| Crystal | Symmetry | Case | Method | E_form [eV] |
|---|---|---|---|---|
| strontium tin telluride SrSn2Te3 | Pmc2_1 | neutral V(Sn) center (6-fold site), 24-atom supercell, elemental reference states | SevenNet-0 (machine-learned potential) | 0.42 |